When K2MnTe2 (space group Ibam) is calculated with r2SCAN meta-GGA, the net moment is 0.00 μB/atom. We ran optB86b-vdW on the rhodium telluride Rh$_3$Te$_4$ (space group No. 12) and found that its net moment is 0.00 μB/atom. When the silver scandium sulfide AgScS$_2$ (space group No. 166) is calculated with r2SCANh, the net moment is 0.00 μB/atom. When AlSbTe (space group No. 9) is calculated with r2SCANh, the net moment is 0.00 μB/atom. When CuVOF5 (space group P4) is calculated with r2SCAN+U+rVV10, the net moment is 0.00 μB/atom. When LaMnO3 (space group Fdd2) is calculated with GGA-PBE, the net moment is 0.00 μB/atom. We ran r2SCAN meta-GGA on Li$_2$NiGa$_4$ intermetallic (space group No. 123) and found that its net moment is 0.00 μB/atom. When Na$_2$O$_3$Si (space group No. 12) is calculated with r2SCAN meta-GGA, the net moment is 0.00 μB/atom.